First-principles data

Compound; Case; Functional; Remark; Result
an O vacancy near the interface of amorphous SiO2 on β-Ga2O3(-201); 3.0 Å into the β-Ga2O3 from interface 2, at a site bonded to 4 Ga; TASK; "one site in one model; the same calculation in HSE06 missed its lab check"; ε(0/-1) above the β-Ga2O3 valence band maximum 3.70 eV
single O vacancy in the near-interface region of an amorphous Al2O3/(-201)-oriented β-Ga2O3 structure; 3.3 Å into β-Ga2O3 from interface 1, site bonded to 3 Ga; HSE06; "one site in one model; this method missed its lab check"; "ε(+2/0) above the β-Ga2O3 valence band maximum 3.06 eV; transition level below conduction band of β-Ga2O3 (+2/0) 1.13 eV; thermodynamic charge-state transition energy (+2/0) measured from the valence band top of amorphous Al2O3 2.37 eV; (+2/0) charge transition level below the CBM of amorphous Al2O3 3.07 eV"